{"compound": "PI3", "space_group": "R-3", "system": "at 2 GPa", "method": "r2SCAN+D3(BJ)", "remark": "doubtful", "mean nearest-neighbor separation [Å]": 2.508, "distance from iodine to the closest atom in its first coordination shell [Å]": 2.508, "maximum first-shell bond length around iodine [Å]": 2.508}
{"compound": "monoclinic Na6GeWO8", "space_group": "P2, No. 3", "system": "with the lattice vectors of Na6SnWO8", "method": "GGA-PBEsol", "mean nearest-neighbor separation [Å]": 2.021, "mean distance between the germanium site and the 6 closest atoms [Å]": 2.089}
{"compound": "NbPtTe4", "space_group": "P2/m", "system": "on the lattice of VPtTe4", "method": "PBE+D3(BJ)", "mean nearest-neighbor separation [Å]": 2.717, "mean distance between the niobium site and the 6 closest atoms [Å]": 2.769}
{"compound": "hexagonal MoVTe4", "space_group": "P-6m2, No. 187", "system": "under biaxial strain of +1.5% in the (0001) plane, other dimensions fixed", "method": "rev-vdW-DF2", "mean nearest-neighbor separation [Å]": 2.730, "distance from tellurium to the closest atom in its first coordination shell [Å]": 2.712, "maximum first-shell bond length around tellurium [Å]": 2.747}
{"compound": "V6GaSi", "space_group": "Pm-3", "system": "+3% biaxial strain in the (001) plane, other dimensions held", "method": "GGA-PBE", "mean nearest-neighbor separation [Å]": 2.437, "distance from gallium to the closest atom in its first coordination shell [Å]": 2.703, "maximum first-shell bond length around gallium [Å]": 2.740}
{"compound": "monoclinic HfSn3O8", "space_group": "Pm, No. 6", "system": "+1.6% [100] uniaxial strain, lateral dimensions fixed", "method": "GGA-PBE", "mean nearest-neighbor separation [Å]": 1.995, "distance from oxygen to the closest atom in its first coordination shell [Å]": 1.927, "maximum first-shell bond length around oxygen [Å]": 2.159}
{"compound": "rhombohedral CoMn", "space_group": "R-3m, No. 166", "system": "+3.6% shear deformation between [11-20] and [0001]", "method": "GGA-PBEsol", "mean nearest-neighbor separation [Å]": 2.397, "distance from cobalt to the closest atom in its first coordination shell [Å]": 2.397, "maximum first-shell bond length around cobalt [Å]": 2.468}
{"compound": "trigonal Hg3Se2Te", "space_group": "P-3m1, No. 164", "system": "with the lattice vectors of Pb3Se2Te", "method": "r²SCAN", "mean nearest-neighbor separation [Å]": 3.106, "mean distance between the mercury site and the 6 closest atoms [Å]": 3.150}